Simulation summary

HSE06 (partly with r2SCAN force constants) + T-matrix and Boltzmann transport gives substitutional As on the Si site in 4H-SiC (polytype 4H, cubic (k) Si site, charge state +1, N_def = 1E20 cm^-3, carrier scattering of phonons omitted) (remark: the same calculation in r2SCAN missed its lab check on dopants that give free carriers) a mean phonon-defect scattering rate from the mass change alone (2 THz) of 0.23 ns⁻¹, a mean phonon-defect scattering rate from the mass change alone (3 THz) of 1.4 ns⁻¹, a mean phonon-defect scattering rate from the mass change alone (4 THz) of 6.4 ns⁻¹, a mean phonon-defect scattering rate from the mass change alone (6 THz) of 120 ns⁻¹, a mean phonon-defect scattering rate from the mass change alone (8 THz) of 120 ns⁻¹ and a mean phonon-defect scattering rate from the mass change alone (12 THz) of 55 ns⁻¹.